DFT results

1. ZrGe2O6 in P-31m, (11-20) surface, 9.8 Å film: rigid-ion Morse (force field) E$_{surf}$ 2.12 J m-2
2. InB3N4 in P3m1, (11-20) surface, 5.5 Å film: r2SCAN+SOC (remark: doubtful: it includes the strain energy of another functional's geometry) E$_{surf}$ -2.01 J m-2
3. indium(III) antimonide (InSb) in P4$_{2}$/mnm, (100) surface, 11.9 Å film: GAM (remark: doubtful: it includes the strain energy of another functional's geometry) E$_{surf}$ 0.18 J m-2
4. Ta$_{3}$Mo$_{8}$ intermetallic in C2/m, (110) surface, 8.3 Å film: r2SCAN+rVV10 E$_{surf}$ 3.69 J m-2
5. Ir$_{5}$Pt intermetallic in Cmmm, (100) surface, 7.7 Å film: r2SCAN+SOC (remark: doubtful: it includes the strain energy of another functional's geometry) E$_{surf}$ 2.90 J m-2
6. HgCsBrI$_{2}$ in P2$_{1}$/m, (100) surface, 7.8 Å film: DFT (LDA) (remark: doubtful: it includes the strain energy of another functional's geometry) E$_{surf}$ 0.07 J m-2
7. Mg2GeSi2O8 in C2/m, (001) surface, 15.2 Å film: DFT-PBEsol E$_{surf}$ 1.55 J m-2
8. GaSb in I-4m2, (100) surface, 10.9 Å film: SevenNet-l3i5 (machine-learned potential) E$_{surf}$ 0.17 J m-2
9. HfFeNiSi2 in I-4m2, (100) surface, 7.4 Å film: BEEF-vdW (remark: doubtful: it includes the strain energy of another functional's geometry) E$_{surf}$ 2.52 J m-2
10. copper germanium telluride (Cu$_{2}$GeTe$_{3}$) in Imm2, (010) surface, 18.8 Å film: DFT-HSE06 (remark: doubtful: it includes the strain energy of another functional's geometry) E$_{surf}$ 0.25 J m-2
11. tantalum niobium nitride TaNbN$_{2}$ in P$\bar{6}$m2, (11$\bar{2}$0) surface, 4.4 Å film: DFT-r2SCAN E$_{surf}$ 3.33 J m-2
12. lithium gold sulfide LiAuS$_{2}$ in C2/m, (110) surface, 12.6 Å film: LDA (VWN) (remark: doubtful: it includes the strain energy of another functional's geometry) E$_{surf}$ 1.34 J m-2
13. calcium silver germanide CaAg$_{2}$Ge$_{2}$ in I4/mmm, (100) surface, 4.3 Å film: TM (remark: doubtful: it includes the strain energy of another functional's geometry) E$_{surf}$ 1.11 J m-2
14. Rh3Sn4 in C2/m, (100) surface, 6.3 Å film: r2SCAN+rVV10 (remark: doubtful: it includes the strain energy of another functional's geometry) E$_{surf}$ 1.79 J m-2
15. zirconium nickel silicide ZrNiSi in I4/mmm, (001) surface, 12.9 Å film: DFT-PBEsol E$_{surf}$ 1.96 J m-2
16. Sc$_{4}$Pt$_{2}$AuAg intermetallic in R$\bar{3}$m, (11$\bar{2}$0) surface, 11.7 Å film: DFT-HSE06 (remark: doubtful: it includes the strain energy of another functional's geometry) E$_{surf}$ 1.22 J m-2